Calculated properties

## Na₂HgBr₄ (Cmmm), neutral Hg-on-Na antisite defect (HgNa), 28-atom cell
evGW0@r²SCAN results
theoretical gap between filled and empty levels: 1.603 eV

## LiLa₂FeO₆ (R3̄), Ru incorporated on the Li sublattice (RuLi), 1 in 4
HSE06 results
remark: not the ground state
theoretical gap between filled and empty levels: 2.162 eV
net spin moment of the cell: 17 μB
largest spin moment on one atom: 3.350 μB